Within DFT (LDA), InGa2Al2Sb4As [Cm] is found to have a heat of formation of -0.18 eV/atom.
Within DFT (LDA), ordered In₀.₅Ga₀.₅S [#186] (remark: doubtful: it includes the strain energy of another functional's geometry) is found to have a heat of formation of -0.66 eV/atom.
Ta₆Fe₇ μ phase was studied in DFT-r2SCAN (remark: doubtful), where its heat of formation equals -0.08 eV/atom.
PdNiSi₂ [#25] was studied in MACE-MPA-0 (machine-learned potential), where its heat of formation equals -0.42 eV/atom.
Within DFT-PBE, Ga4AlAs2PSb2 [Cm] is found to have a heat of formation of -0.28 eV/atom.
Within DFT-PBEsol, Cs2TiCl3Br3 [R3m] is found to have a heat of formation of -1.81 eV/atom.
A sheet of BN (boron nitride) [#187] (1L nanosheet) was studied in r2SCAN+rVV10, where its heat of formation equals -1.39 eV/atom.
Within PBE+D3(BJ), ordered Sb₂Se₁.₅Te₁.₅ [#6] is found to have a heat of formation of -0.16 eV/atom.
Within DFT-PBE, SnPb₃Se₂Te₂ [#12] (remark: doubtful: it includes the strain energy of another functional's geometry) is found to have a heat of formation of -0.42 eV/atom.
Sn3S4TeSe [P3m1] was studied in MACE-MPA-0 (machine-learned potential) (remark: doubtful: it includes the strain energy of another functional's geometry), where its heat of formation equals -0.29 eV/atom.
Within DFT-r2SCAN, AgAlTe2 [I-42d] is found to have a heat of formation of -0.44 eV/atom.
Within MACE-MPA-0 (machine-learned potential), Cs2Pt3Se4 [Fmmm] is found to have a heat of formation of -0.74 eV/atom.
Within PET-OMAD-S (machine-learned potential), MgIn2TiN4 [P-6m2] is found to have a heat of formation of -0.49 eV/atom.
Ga₃BNP₃ [#38] was studied in DFT-PBEsol, where its heat of formation equals -0.32 eV/atom.
B2 iron rhodium [#221] was studied in PET-OMat-S (machine-learned potential), where its heat of formation equals -0.03 eV/atom.
A sheet of SnGeTe₂Se₂ was studied in MACE-MPA-0 (machine-learned potential), where its heat of formation equals -0.10 eV/atom.